| crystal | space group | system | theory | remark | result |
|---|---|---|---|---|---|
| fragmentation of gaseous Sb(SiH₃) into Sb⁻ and SiH₃ upon electron attachment | - | - | CCSD(T)//ωB97X-D3(BJ) | not checked against measurements | thermochemical threshold energy at 0 K 1.08 eV |
| wurtzite AlN carrying Be on the cation sublattice at 4.17% site occupancy and O on the anion sublattice at 4.17% site occupancy | - | cell and ions relaxed to zero stress, single Al₄₆Be₂N₄₆O₂ SQS cell | HSE06 hybrid DFT | the same calculation in r2SCAN+rVV10 missed its lab check | optical permittivity perpendicular to c 4.07; optical permittivity along c 4.24 |
| V_O with added H near the a-HfO₂/a-InGaZn₄O₇ interface | - | depth in a-InGaZn₄O₇ = 6.7 Å, relative to interface 1 | HISS | one site in one model; a lower structure may be missing; not checked against measurements | binding energy (positive if bound) relative to a free H atom (Fermi level at the CBM of amorphous InGaZn4O7) 2.36 eV |
| SiHI₂ + HCl abstraction channel of the gas-phase Cl + SiH₂I₂ reaction | - | - | ωB97X-D3(BJ) | - | reaction entropy at 298 K and 1 bar 30.9 J/(mol K); zero-point contribution to the reaction enthalpy -6.3 kJ/mol |
| monoclinic hafnia | P2₁/c, #14 | substitutional La impurity at the Hf site paired with a vacancy on the O sublattice (La(Hf)–V(O)), charge +2, spin 1/2, on the O site with 3 Hf at a mean 2.08 Å, about C1 symmetry, nucleus: O with 3 Hf at 2.04 to 2.14 Å, 2.77 Å from the atom with the most spin | r2SCAN on HSE06 geometries | in a test radical the isotropic part was over 25% off the all-electron value | isotropic ¹⁷O hyperfine coupling a -9.16 MHz; axial ¹⁷O hyperfine coupling b (A∥ = a + 2b) -8.98 MHz |
| hydroxylated monoclinic ZrO₂(1̄11) surface (4.5 bridging OH/nm²) | - | C atom (bonded to H and 2 O, and to O of the surface) of intact adsorbed HCOOH, adsorbate coverage of 0.75 per nm² | r2SCAN on r2SCAN+rVV10 geometries | at best metastable, as a reacted form is lower; a bond of the surface opens | Bader charge of C (ground state) 1.62 e; Bader charge of C (with the core hole, counting its charge) 0.44 e; adsorbate's gain of Bader electrons with the core hole (which overstates the charge transfer) 0.67 |
| Cl⁻ formation from gaseous CuFCl by electron-induced ion-pair dissociation, leaving CuF⁺ | - | - | B2GP-PLYP-D3(BJ)//ωB97X-D3(BJ) | not checked against measurements | thermochemical threshold energy at 0 K 9.81 eV |
| niobium trialuminide (Al₃Nb) | I4/mmm, #139 | O atoms dispersed at random in the lattice interstices, D0_22 phase, defect concentration 6.2 per 100 lattice sites | r2SCAN on PBEsol geometries | - | rough share of the projected density of states at the Fermi level (on Al) 8 %; rough share of the projected density of states at the Fermi level (on Nb) 89 %; rough share of the projected density of states at the Fermi level (on O) 3 % |
| SiI₂* on NiSi(010) (Ni/Si termination, cell with b < a < c) | - | - | optB88-vdW//rev-vdW-DF2 | the same calculation in rev-vdW-DF2 missed its lab check | adsorption energy (negative if bound) -3.05 eV; formation energy (against HI(g), SiH4(g) and H2(g)) -3.17 eV |
| surface reaction Hacac(ads) → acac(ads) + H(ads) on Pt(111) | - | Hacac: acetylacetone (enol), acac: acetylacetonate | harmonic transition-state theory on rev-vdW-DF2 | this method missed its lab check on barriers | log10 of the forward rate constant in s⁻¹ (200 °C) 8.9; log10 of the forward rate constant in s⁻¹ (300 °C) 9.9; log10 of the forward rate constant in s⁻¹ (400 °C) 10.6; log10 of the backward rate constant in s⁻¹ (300 °C, per site at unit coverages) 10.9; log10 of the reaction probability per collision from the gas (300 °C) 0.0 |
| SiCl2 adsorbed on Si-terminated tetragonal MoSi2(112) precovered with 3.2 CH per nm² | - | 1.24 nm² surface supercell | RPBE//rev-vdW-DF2 | the same calculation in rev-vdW-DF2 missed its lab check on clean surfaces; the surface itself rearranges | adsorption energy (negative if bound) -1.78 eV; change in adsorption energy from the clean surface (positive if weaker) -0.37 eV |
| Al7 B1 N8 | Cm, #8 | substitutional Ga impurity at the Al site (Ga(Al)), ordered alloy, Wyckoff 4b, NN: 4 N, d_avg = 1.90 Å, Δμi = 0 vs. pure elements | r2SCAN with HSE06 band edges | not checked against measurements | formation energy with Fermi level in mid gap 1.92 eV; most stable charge with Fermi level in mid gap 0.00 e |
| surface reaction CH₃NCH_ads → CH₃NC_ads + H_ads on single-crystal Ru(0001) | - | - | optB88-vdW//rev-vdW-DF2 | not checked against measurements | reaction energy (each species adsorbed separately) 0.10 eV |
| (101)-oriented alpha-cristobalite SiO₂ with 4.9 surface NH₂ sites per nm² | - | loss peak (mostly the scissor of NH2 bonded to Si; the lower in wavenumber of 2 such) in the infrared difference spectrum (after less before, reacting groups only, field normal to the surface, 20 cm-1 line width) of the step N-H* + HfCl4 → N-HfCl3* + HCl, 1.6 nm² supercell | r2SCAN+rVV10 | not checked against measurements; one of several forms of this termination; the product may have lower forms | infrared intensity lost (per cell, as that of one line of the same height) 57 km/mol |
| InGaZnO₄ in the amorphous phase | - | Zn atom (bonded to 4 O; 3.64 Å from the defect) at interstitial H (charge -1; as a hydroxyl; nearest metals In at 2.5 Å, Ga at 2.6 Å, Ga at 2.7 Å, In at 2.8 Å and Ga at 2.9 Å) | HSE06 on r2SCAN geometries | such values missed their lab check; a learned potential made the glass; metals trap two of the electrons, and in HSE06 such forms are almost never as stable as charge +1 | quadrupole coupling C_Q of ⁶⁷Zn -23.2 MHz |
| SiGe (F-43m) with Sb replacing 3.12% of the Ge atoms (7.3×10²⁰ cm⁻³) | - | neutral dopants arranged periodically in an ordered alloy, fixed undoped r2SCAN cell, without spin-orbit interaction | r2SCAN meta-GGA | the same calculation in HSE06 missed its lab check | optical effective mass (undoped host with as many electrons in rigid bands) 0.370 m_e; unscreened plasma energy (undoped host with as many electrons in rigid bands) 1.65 eV |
| gas-phase reaction Co(MeCp)(chd) + H2 → CoH(chd) + MeCpH | - | chd: 1,3-cyclohexadiene | transition-state theory on PBE0-D3(BJ) | not checked against measurements; the products need a change of spin; oxidative addition wasn't searched | log10 of the rate per molecule in s⁻¹ under 100 Pa of the co-reactant (200 °C) -17.6; log10 of the rate per molecule in s⁻¹ under 100 Pa of the co-reactant (300 °C) -13.9; log10 of the rate per molecule in s⁻¹ under 100 Pa of the co-reactant (400 °C) -11.2 |
| F⁻ formation from gaseous BF(NH₂)₂ by electron-induced ion-pair dissociation, leaving B(NH₂)₂⁺ | - | - | PBE0-D3(BJ)//ωB97X-D3(BJ) | not checked against measurements | thermochemical threshold energy at 0 K 9.68 eV |
| rocksalt-structured GaN with 25% of its cation sites taken by Zn and 25% by Ti | - | cell and ions relaxed to zero stress, single Ga₂₄Zn₁₂Ti₁₂N₄₈ SQS cell | DFT (PBEsol) | not checked against measurements | lattice constant a 4.253 Å |
| bare Mo(110) | - | reaction TaCl5 → TaCl4* + Cl* at a full inhibitor layer of butanethiol (bound by BuSH → C4H9S* + ½ H2; 5.9 per nm²), 1.54 nm² cell, gas at 10 Pa | transition-state theory on r2SCAN+rVV10 | not checked against measurements; from a constrained structure, not a true saddle; its electronic state is in doubt; the final products' energy is unknown; the inhibitors move aside, over an unknown barrier; the top may be a constrained point on the way into the layer; with estimated vibrations | log10 of the net rate per site in s⁻¹, ignoring competing reactions (250 °C) -24.7; log10 of the net rate per site in s⁻¹, ignoring competing reactions (400 °C) -19.4; log10 of the net rate per site in s⁻¹, ignoring competing reactions (550 °C) -16.0 |
| face-centered cubic rhodium metal | - | Mn at a substitutional site (Mn(Rh)) | DFT (PBEsol) | this method missed its lab check | relaxation volume -1.4 Å³; slope of the formation energy with tensile biaxial strain in the (111) plane 39 meV/%; slope of the formation energy with tensile strain under uniaxial stress along [100] 10 meV/% |
| amorphous InGaZnO_x (In/Ga/Zn molar ratio 1/3/6) | - | O atom (neighbours Zn at 1.88 Å (which has 5 O), Ga at 1.89 Å (4 O), Zn at 1.92 Å (4 O); 2.42 Å from the defect) at interstitial H (charge -1; as H on metal; nearest metals Ga at 1.6 Å, Zn at 1.9 Å, Ga at 2.5 Å, Zn at 3.2 Å and Zn at 3.5 Å) | r2SCAN ΔSCF | not checked against measurements; a learned potential made the glass; usually not the lowest form at this charge; without the cell's charged background, about 0.2 eV higher per unit of positive charge | core-level O 1s binding-energy shift (relative to its element's mean in the defect-free film) -0.89 eV |
| amorphous InGaZnO_x (In/Ga/Zn molar ratio 1/1/4) | - | O atom (bonded to 1 Ga and 2 Zn; 3.49 Å from the defect) at an O vacancy holding one H (charge +1; as H on metal; the missing O was bonded to 4 Zn; nearest metals Zn at 2.1 Å, Zn at 2.3 Å, Zn at 2.4 Å, Zn at 2.6 Å and Zn at 3.3 Å) | LAK on r2SCAN geometries | such values missed their lab check; a learned potential made the glass; includes a lasting rearrangement of the glass | quadrupole coupling C_Q of ¹⁷O 4.25 MHz |
| slab of Si(110) whose top-layer atoms are each capped with one H | - | etch step (*Si)(*SiH)2SiF + F2(g) → (*SiH)2SiF2 + *SiF (F2 breaking the Si-Si back bond), 1.25 nm² supercell | HSE06-D3(BJ)//r2SCAN+rVV10 | its k-points omit Γ, so the gap may be too wide | calculated gap of the thin slab with its surface states (before the step) 2.51 eV; highest occupied level of the slab (before the step, relative to vacuum) -5.70 eV; lowest unoccupied level of the slab (before the step, relative to vacuum) -3.18 eV; calculated gap of the thin slab with its surface states (after the step, with any gaseous product gone) 2.52 eV; highest occupied level of the slab (after the step, with any gaseous product gone, relative to vacuum) -6.02 eV; lowest unoccupied level of the slab (after the step, with any gaseous product gone, relative to vacuum) -3.50 eV |